First-principles data

Crystal	Case	Functional	Remark	Closest nonbonded contact between adsorbate O and surface Cu [angstrom]
Mo(CO)6 adsorption complex on clean Cu(111)	coverage 1.14 per nm², intact	r2SCAN+rVV10	at best metastable, as a reacted form is lower in r2SCAN+rVV10	2.99